Crystal; Case; Method; Remark; Result
unmodified copper (100); ordered monolayer of the amine C18H39N (R-NH2 → RNH2*, R = octadecyl); optB88-vdW on rev-vdW-DF2 geometries; "this kind of calculation missed its lab check; at one density or more, not every molecule is bonded to the surface"; packing density with the lowest energy per molecule (out of 3.94, 4.51 and 5.26) 3.94 molecules/nm²
loss of one F atom from adsorbed Al(C2H5)F to the Al/Ir-terminated IrAl(110) surface, leaving Al(C2H5)* and F*; -; r²SCAN+rVV10//rev-vdW-DF2; this method puts whole depositions too far uphill; reaction energy (each species adsorbed separately) 0.95 eV
amorphous SiO2 with 4.1 Si-CH3 per nm²; Cl atom (bonded to Al) of intact adsorbed AlMe2Cl, coverage 0.69 per nm²; PBEsol ΔSCF on r²SCAN+rVV10 geometries; "its lab check passed, but had no case like this; one small patch, and a learned potential made the glass"; core-level Cl 2p3/2 binding energy (from the vacuum level of the adsorbate-free surface, calibrated to one measured line) 203.27 eV
reaction Ta(CH3)3Cl2(g) + 2 SiH3N(CH3)2(g) → TaSi2(s) + 2 CH3NCH2(g) + 3/2 H2(g) + 3 CH4(g) + 2 HCl(g); -; RPBE//rev-vdW-DF2; this method missed its lab check, putting depositions too far uphill; "electronic reaction energy -0.04 eV; reaction free energy with each gas at 1 bar (200 °C) -3.26 eV; reaction free energy with each gas at 1 bar (300 °C) -3.89 eV; reaction free energy with each gas at 1 bar (400 °C) -4.51 eV"